BaSiSe3 [C2/m] was studied in MACE-MPA-0+D3(BJ) (machine-learned potential), where its formation energy equals -1.2 eV per atom.
Within r2SCAN+D4, ThOHF [R-3m, No. 166] is found to have a static k value of 17.
LaPdNiZn [R3m, No. 160] was studied in PBEsol (remark: without LO-TO splitting), where its highest phonon wavenumber at q = 0 (without LO–TO splitting) equals 228 cm^-1.
Within DD-r2SCANH, Tl2NbIO6 [R3m] is found to have a theoretical band gap E_g of 4.4 eV.
arsenopyrite-type FeAsTe was studied in PBE0, where its cell volume per atom equals 18 Å3/atom.
Within r²SCAN, löllingite (FeAs2) (8 GPa) is found to have a modulus of rigidity (Hill average) of 142.2 GPa, a Young's modulus (Voigt–Reuss–Hill average) of 340.8 GPa, a ν (Hill average) of 0.199, a polycrystalline P-wave velocity of 6.887 km s⁻¹ and a speed of sound (shear waves, polycrystal) of 4.223 km s⁻¹.
Within HSE06, Nb2MoRu [Fm-3m, No. 225] is found to have a cell volume per atom of 16 Å3/atom.
Within HSE06, hexagonal WC (+1.6% strain applied along the [0001] axis) is found to have a frequency of the lowest Γ-point optical mode (negative values denote imaginary frequencies) of 554.3 cm^-1.
K2TeO3 [P321, No. 150] was studied in PBEsol, where its theoretical band gap E_g equals 3.4 eV.
Within PBEsol, NiPt4Al5 [P4/mmm, No. 123] is found to have a DOS within ~0.2 eV of E_F of 0.358 states/eV per atom.
cubic spinel Zn2GeO4 was studied in HSE06, where its theoretical smallest direct gap equals 3.470 eV. When Zn2GeO4 (R-3) is measured, the band gap is 4.9 eV (300 K).
TiS2 [Pbcn, No. 60] was studied in DD-RSH-CAM, where its theoretical band gap E_g equals 1.0 eV. In the lab, TiS2 (1T, P-3m1) shows a band gap of 0.17 eV.
Within OFR2, Ru2NiGa3 [P4/mmm, No. 123] is found to have a DOS within ~0.4 eV of E_F of 0.592 states/eV per atom.
Bi4P2Se3 [P-3m1, No. 164] was studied in rVV10, where its modulus of rigidity (Hill average) equals 28.73 GPa, its Young's modulus (Voigt–Reuss–Hill average) equals 71.04 GPa, its second-order elastic constant C11 equals 99.66 GPa, its second-order elastic constant C12 equals 25.28 GPa, its second-order elastic constant C13 equals 27.63 GPa and its second-order elastic constant C33 equals 56.76 GPa.
SnMg3SeTe3 [Pmm2] was studied in r2SCAN+rVV10, where its formation energy equals -0.8 eV per atom.
RbKI2O6 [Pm, No. 6] was studied in r²SCAN, where its formation energy equals -1.0 eV per atom.
Within r2SCAN+D3(BJ), Tl2O2ClI [Pmm2, No. 25] is found to have a cell volume per atom of 24 Å3/atom.
Within PBEsol, AuPd [I41/amd, No. 141] (in the PtPd lattice) (remark: doubtful) is found to have a mean magnitude of the group velocity on the Fermi surface of 3.565 10⁵ m/s.
Fe3Co4Ge [P4/mmm] (at 8 GPa) was studied in r²SCAN, where its unit-cell parameter a equals 3.978 Å, its cell parameter along the c axis equals 5.632 Å, its ρ equals 8.866 g/cc, its mean NN distance equals 2.431 Å, its shortest Fe–X distance (X in the first shell) equals 2.424 Å and its longest center-to-vertex distance in the Fe coordination polyhedron equals 2.450 Å.
Within HSE06, Ag5Al [P4/mmm, No. 123] (1.5 GPa) is found to have a theoretical band gap E_g of 0.0 eV.
Within PBEsol, W2CoCu [Pmm2, No. 25] is found to have a DOS within ~0.2 eV of E_F of 0.787 states/eV per atom, a mean magnitude of the group velocity on the Fermi surface of 3.329 10⁵ m/s, an orientationally averaged unscreened plasma frequency of 4.852 eV and a ρ_0λ averaged over transport directions of 8.501 10⁻¹⁶ Ω m².
BaZrN2 [P4/nmm, No. 129] was studied in PBEsol, where its frequency of the lowest Γ-point optical mode (negative values denote imaginary frequencies) equals 72.25 cm^-1.
BaSiF6 [R-3m, No. 166] (+3% strain applied along the [0001] axis) was studied in LDA, where its frequency of the lowest Γ-point optical mode (negative values denote imaginary frequencies) equals -39.56 cm^-1.
Within LDA, MoSbBi [I4/mmm] (at 1 GPa) is found to have a cell volume per atom of 24 Å3/atom.
Within PBEsol, PtNi5 [P-6m2] is found to have a frequency of the lowest Γ-point optical mode (negative values denote imaginary frequencies) of 53.70 cm^-1.
CaO2 [C2/c, No. 15] (-4.5% equibiaxial strain in (001)) was studied in PBEsol, where its frequency of the lowest Γ-point optical mode (negative values denote imaginary frequencies) equals 172.5 cm^-1, its mean phonon thermal conductivity κ_ph at a temperature of 300 K equals 15.84 W/(m·K) and its orientation-averaged phonon thermal conductivity at 300 K for isotopically pure material equals 16.04 W/(m·K).
MgZn2S3 [P3m1, No. 156] was studied in PBEsol, where its harmonic mean of the directional hole effective masses equals 0.436 m₀, its modulus of rigidity (Hill average) equals 26.55 GPa, its Young's modulus (Voigt–Reuss–Hill average) equals 70.75 GPa, its second-order elastic constant C11 equals 114.5 GPa and its second-order elastic constant C12 equals 51.14 GPa.
Ba4N2HCl [R-3m] was studied in MACE-MPA-0 (machine-learned potential), where its second-order elastic constant C44 equals 17.32 GPa, its ν (Hill average) equals 0.300, its polycrystalline P-wave velocity equals 3.546 km s⁻¹, its speed of sound (shear waves, polycrystal) equals 1.894 km s⁻¹ and its θ_D^el equals 211.1 K.
MnSn [P6/mmm, No. 191] was studied in HSE06 (remark: doubtful; without LO-TO splitting), where its highest phonon wavenumber at q = 0 (without LO–TO splitting) equals 243 cm^-1.
Ba2Ir2CuRhB4 [C222, No. 21] was studied in r²SCAN, where its formation energy equals -0.4 eV per atom.
CaHfO3 [Cmcm, No. 63] was studied in GW (G₀W₀@r2SCAN), where its theoretical band gap E_g equals 5.1 eV.
Ca2Hf3O8 [C2/m, No. 12] was studied in LDA (remark: doubtful: it includes the strain energy of another functional's geometry), where its formation energy equals -3.8 eV per atom.